{"compound": "W(110)-(2×1) with 0.5 ML of O in threefold hollow sites", "system": "Cl atom (bonded to 3 W of the surface) of reacted HfCl4 (split into Cl3Hf (on O and W) and Cl (on W)), adsorption density 0.88 nm⁻²", "method": "RPBE ΔSCF on r2SCAN+rVV10 geometries", "remark": "its lab check passed, but had no case like this; other products may be lower", "Cl 2p3/2 core-level binding energy relative to E_F (calibrated against one experimental peak) [eV]": 199.32}
{"compound": "bare hexagonal La2O3(0001) surface", "system": "Cl atom (bonded to 2 La of the surface) of reacted SiHCl3 (split into Cl2HSi (on La and O) and Cl (on La)), adsorption density 0.83 nm⁻²", "method": "HSE06 ΔSCF on r2SCAN+rVV10 geometries", "remark": "its lab check passed, but had no case like this; other products may be lower; a little less sure, as it converged slowly", "Cl 2p3/2 binding energy (referenced to the vacuum level of the adsorbate-free surface, calibrated to one measured line) [eV]": 202.40}
{"compound": "bare Cu2O (111) substrate", "system": "Cl atom (bonded to Cu of the surface) of reacted Si(nPr)Cl3 (split into C3H7Cl2Si (on Cu and O) and Cl (on Cu)), adsorption density 0.81 nm⁻²", "method": "PBEsol ΔSCF on r2SCAN+rVV10 geometries", "remark": "its lab check passed, but had no case like this; another termination may be more stable; the surface is metastable, as it has a lower form; includes a rearrangement of the slab; other products may be lower", "Cl 2p3/2 binding energy (referenced to the vacuum level of the adsorbate-free surface, calibrated to one measured line) [eV]": 203.20}
{"compound": "bare Al(111)", "system": "Cl atom (in AlCl2; bonded to Al, and to Al of the surface) of the adsorbed product of the step AlCl3 → AlCl2* + Cl*, coverage 0.91 per nm²", "method": "PBEsol ΔSCF on r2SCAN+rVV10 geometries", "remark": "its lab check passed, but had no case like this; the product may have lower forms", "Cl 2p3/2 core-level binding energy relative to E_F (calibrated against one experimental peak) [eV]": 199.16}
{"compound": "Ir(111)-(2×2) with 0.25 ML of O in fcc sites", "system": "Cl atom (in ClSn; bonded to Sn) of reacted SnCl4 (split into ClSn (on Ir) and 3 × Cl (on Ir)), adsorption density 0.98 nm⁻²", "method": "PBEsol ΔSCF on r2SCAN+rVV10 geometries", "remark": "its lab check passed, but had no case like this; other products may be lower", "Cl 2p3/2 core-level binding energy relative to E_F (calibrated against one experimental peak) [eV]": 197.78}
{"compound": "hydroxyl-covered anatase TiO2(001) with a terminal OH density of 4.7 × 10¹⁴ cm⁻²", "system": "Cl atom (in AlCl2; bonded to Al; accepting an H bond from O; one of 2 alike) of the adsorbed product of the step O-H* + AlCl3 → O-AlCl2* + HCl, adsorption density 0.78 nm⁻²", "method": "PBEsol ΔSCF on r2SCAN+rVV10 geometries", "remark": "its lab check passed, but had no case like this; the real surface's full reconstruction is left out; the product may have lower forms", "Cl 2p3/2 binding energy (referenced to the vacuum level of the adsorbate-free surface, calibrated to one measured line) [eV]": 204.46}
{"compound": "(100)-oriented orthorhombic Hf0.5Zr0.5O2 on amorphous SiO2", "system": "added Cl atom (bonded to 1 Hf at 2.50 Å and 1 Zr at 2.50 Å with an angle of 104°; 0.1 Å into the amorphous SiO2 from the interface) at an O vacancy with added Cl (charge +1; 0.1 Å into the amorphous SiO2 from the interface) in a stack", "method": "r2SCAN ΔSCF on HSE06 geometries", "remark": "atoms' shifts narrowly missed their lab check; one small model of the interface; the alloy is an ordered stand-in", "core-level Cl 2p3/2 binding energy (from the valence band maximum of orthorhombic Hf0.5Zr0.5O2, calibrated to one measured line) [eV]": 196.63}
{"compound": "surface-hydroxylated (0001) α-Al2O3 (areal density of bridging OH = 15.3 nm⁻²)", "system": "Cl atom (in ClZr; bonded to Zr) of the adsorbed product of the step O-H* + (O)2ZrCl2* → (O)3ZrCl* + HCl (earlier: ZrCl4 binds at O-H and loses Cl as HCl, then the grafted group loses Cl as HCl to another O-H), adsorption density 0.73 nm⁻²", "method": "PBEsol ΔSCF on r2SCAN+rVV10 geometries", "remark": "its lab check passed, but had no case like this; the product may have lower forms", "Cl 2p3/2 binding energy (referenced to the vacuum level of the adsorbate-free surface, calibrated to one measured line) [eV]": 202.82}
{"compound": "Si0.5Ge0.5(100)-(2×1), with one Cl on each dimer atom", "system": "surface Cl atom (bonded to Si; 1.9 Å below the adsorbate-free surface's top heavy atom) beside intact adsorbed RuO4, coverage 0.82 per nm²", "method": "r2SCAN ΔSCF on r2SCAN+rVV10 geometries", "remark": "its lab check passed, but had no case like this; one random arrangement of the alloy; at best metastable, as a reacted form is lower; a bond of the surface opens", "Cl 2p3/2 binding energy (referenced to the vacuum level of the adsorbate-free surface, calibrated to one measured line) [eV]": 204.93}
{"compound": "clean Ru(0001) surface", "system": "Cl atom (bonded to 3 Ru of the surface) of the adsorbed product of the step SiCl4 → SiCl3* + Cl*, adsorption density 0.99 nm⁻²", "method": "RPBE ΔSCF on r2SCAN+rVV10 geometries", "remark": "its lab check passed, but had no case like this; the product may have lower forms", "Cl 2p3/2 core-level binding energy relative to E_F (calibrated against one experimental peak) [eV]": 198.92}
{"compound": "Si(100)-(2×1), with one OH and one H on each dimer, and every OH on the same side of the row", "system": "Cl atom (bonded to Sn; Cl-Sn 2.34 Å) of intact adsorbed SnCl4, coverage 0.85 per nm²", "method": "HSE06 ΔSCF on r2SCAN+rVV10 geometries", "remark": "its lab check passed, but had no case like this; the surface is metastable, as it has a lower form; at best metastable, as a reacted form is lower; less sure, as electrons probably drifted into a level that the hole pulls down", "Cl 2p3/2 binding energy (referenced to the vacuum level of the adsorbate-free surface, calibrated to one measured line) [eV]": 203.43}
{"compound": "(10-10) surface of AlN with one OH group bound to each outermost aluminum atom and one hydrogen atom to each outermost nitrogen atom", "system": "Cl atom (bonded to Al; accepting an H bond from O; one of 3 alike) of intact adsorbed AlCl3, adsorption density 1.08 nm⁻²", "method": "HSE06 ΔSCF on r2SCAN+rVV10 geometries", "remark": "its lab check passed, but had no case like this; the surface is metastable, as it has a lower form; a bond of the surface opens", "Cl 2p3/2 binding energy (referenced to the vacuum level of the adsorbate-free surface, calibrated to one measured line) [eV]": 203.57}
{"compound": "clean Rh(111) surface", "system": "Cl atom (in Cl2Si; bonded to Si) of reacted SiHCl3 (split into Cl2Si (on Rh), H (on Rh) and Cl (on Rh)), adsorption density 1.01 nm⁻²", "method": "RPBE ΔSCF on r2SCAN+rVV10 geometries", "remark": "its lab check passed, but had no case like this; other products may be lower", "Cl 2p3/2 core-level binding energy relative to E_F (calibrated against one experimental peak) [eV]": 198.94}
{"compound": "(2×1)-reconstructed Ge(100) surface with one Ge–SH and one Ge–H per dimer, all Ge–SH on the same side of the row", "system": "Cl atom (in Cl3Ti; bonded to Ti; accepting an H bond from S; one of 3 alike) of the adsorbed product of the step S-H* + TiCl4 → S-TiCl3* + HCl, adsorption density 0.78 nm⁻²", "method": "HSE06 ΔSCF on r2SCAN+rVV10 geometries", "remark": "its lab check passed, but had no case like this; the product may have lower forms; less sure, as electrons probably drifted into a level that the hole pulls down", "Cl 2p3/2 binding energy (referenced to the vacuum level of the adsorbate-free surface, calibrated to one measured line) [eV]": 204.22}
{"compound": "α-cristobalite SiO2(101) surface with 4.9 single silanol groups per nm²", "system": "Cl atom (in Cl2H2O2V; bonded to V) of the adsorbed product of the step O-VOCl2* + H2O → O-VCl2(OH)2* (earlier: VOCl3 binds at O-H and loses Cl as HCl), adsorption density 0.61 nm⁻²", "method": "HSE06 ΔSCF on r2SCAN+rVV10 geometries", "remark": "its lab check passed, but had no case like this; the product may have lower forms", "Cl 2p3/2 binding energy (referenced to the vacuum level of the adsorbate-free surface, calibrated to one measured line) [eV]": 205.32}
{"compound": "hydroxyl-covered monoclinic HfO2(-111) with OH densities of 2.3 nm⁻² (terminal) and 2.3 nm⁻² (bridging)", "system": "Cl atom (in AlClHO; bonded to Al) of the adsorbed product of the step O-AlMeCl* + H2O → O-AlCl(OH)* + CH4 (earlier: AlMe2Cl monomer binds at O-H and loses Me as CH4), adsorption density 0.76 nm⁻²", "method": "HSE06 ΔSCF on r2SCAN+rVV10 geometries", "remark": "its lab check passed, but had no case like this; the product may have lower forms", "Cl 2p3/2 binding energy (referenced to the vacuum level of the adsorbate-free surface, calibrated to one measured line) [eV]": 204.48}